Within PBEsol, Cs2PbCl2At2 (space group I4/mmm) (+2% uniaxial strain along [110]) (remark: without LO-TO splitting) is found to have a top optical phonon of 125 cm-1.
MgZn₅O₆ (space group P3̄m1, No. 164) (under 12 GPa pressure) was studied in PBEsol (remark: without LO-TO splitting), where its top optical phonon equals 636 cm-1.
ZnSbTe (space group Pmn2₁, No. 31) was studied in PBEsol (remark: without LO-TO splitting), where its top optical phonon equals 167 cm-1.
Within HSE06, TlAl₃P₄ (space group P3m1, No. 156) (remark: without LO-TO splitting) is found to have a top optical phonon of 462 cm-1.
In₆P₃SbAs₂ (space group Cm, No. 8) was studied in PBEsol (remark: without LO-TO splitting), where its top optical phonon equals 314 cm-1.
SrSiAs₂ (space group I4̄2d, No. 122) was studied in PBEsol (remark: without LO-TO splitting), where its top optical phonon equals 402 cm-1.
LaCu₂Zn₂ (space group I4/mmm, No. 139) was studied in r2SCAN (remark: without LO-TO splitting), where its top optical phonon equals 185 cm-1.
Within PBEsol, W3As4 (space group I4/mmm) (remark: without LO-TO splitting) is found to have a top optical phonon of 239 cm-1.
Within PBEsol, NiAgCu3 (space group Imm2) (-3% biaxial strain in the (001) plane) (remark: without LO-TO splitting) is found to have a top optical phonon of 276 cm-1.
Within r2SCAN, MgCaO2 (space group Pmmn) (remark: without LO-TO splitting) is found to have a top optical phonon of 551 cm-1.
Within rVV10, As₄O₇ (space group P1̄, No. 2) (remark: without LO-TO splitting) is found to have a top optical phonon of 732 cm-1.
Within r2SCAN, Sr₂Ca₄TeSe₅ (space group C2, No. 5) (shear strain of +2.25% between the [100] and [010] directions) (remark: without LO-TO splitting) is found to have a top optical phonon of 228 cm-1.
AgBiO₂ (space group P2₁/m, No. 11) was studied in PBEsol (remark: without LO-TO splitting), where its top optical phonon equals 563 cm-1.
NiAu₂In (space group P4/mmm, No. 123) was studied in HSE06 (remark: without LO-TO splitting), where its top optical phonon equals 176 cm-1.
LaPdMnGe₂ (space group I4̄m2, No. 119) (under biaxial strain of +2% in the (110) plane, other dimensions fixed) was studied in SevenNet-0 (machine-learned potential) (remark: without LO-TO splitting), where its top optical phonon equals 166 cm-1.
CGe₂Si₅ (space group I4̄2m, No. 121) was studied in r2SCAN (remark: without LO-TO splitting), where its top optical phonon equals 668 cm-1.